formula & symmetry & case & functional & result \\
\hline
Hf$_2$Se$_3$ & R$\bar{3}$, #148 & neutral interstitial hydrogen atom (H$_\text{i}$), 30-atom simulation cell & r2SCAN meta-GGA & largest shift of a host atom 0.287 Å \\
chalcopyrite zinc germanium nitride(110) slab & - & 9.6 Å slab & SOGGA & electron affinity 4.32 eV \\